NbNiGe (space group Pnma), (010)-oriented surface, d_slab = 7.5 Å; DFT-r2SCAN; vacuum work function 4.6 eV
FePt4Pd (space group P4/mmm), (110)-oriented surface, d_slab = 7.7 Å; DFT-PBEsol; vacuum work function 5.4 eV
Sc3Pd2 (space group P4/mbm), (100)-oriented surface, d_slab = 3.6 Å; MS1; vacuum work function 3.5 eV
HfNb2Sb (space group Cmcm), (001)-oriented surface, d_slab = 3.6 Å; DFT-PBEsol; vacuum work function 3.7 eV
cobalt(II) selenide, As-on-Se substitution in a sheet, 1 in every 18 substituted; DFT-HSE06 (remark: doubtful: the cells may differ in a second way, such as a distortion that only some of them made, so their differences needn't come from the stated change); vacuum work function 4.6 eV
TiRhCu (space group I4mm), (110)-oriented surface, d_slab = 11.1 Å; DFT-HSE06; vacuum work function 4.3 eV
La3Pd, (100)-oriented slab, film thickness ~7 Å; PBEsol+SOC; vacuum work function 3.0 eV
Cr2PdTe6, two-dimensional crystal; DFT-HSE06; vacuum work function 5.5 eV
IrCoGe2 (space group P4/mmm), (110)-oriented surface, d_slab = 6.2 Å; DFT-r2SCAN (remark: doubtful); vacuum work function 4.8 eV
LaSc2Al2 (space group P4/mbm), (100) surface, 17.0 Å film; DFT-HSE06; vacuum work function 4.0 eV
TaAu, (101)-oriented slab, slab thickness ca. 8 Å, Miller indices {221} in the underlying cubic lattice, Hg substitution at the outermost Au positions; v2-sregTM; vacuum work function 4.4 eV
HfPbS2Te2, two-dimensional crystal; DFT-HSE06 (remark: doubtful: this k-mesh is coarse for a metal); vacuum work function 5.9 eV
ZrAg5 (space group C2/m), (110)-oriented surface, d_slab = 11.0 Å; DFT-PBEsol; vacuum work function 4.3 eV
dichromium carbide (space group R-3m), (11-20)-oriented surface, d_slab = 5.5 Å; DFT-HSE06; vacuum work function 4.1 eV
La2Pd2SiAs (space group P-6m2), (11-20)-oriented surface, d_slab = 4.3 Å; DFT-PBEsol; vacuum work function 3.8 eV
U2Ir2Sn (space group P4/mbm), (100)-oriented surface, d_slab = 11.4 Å; PBEsol+SOC (remark: doubtful); vacuum work function 3.3 eV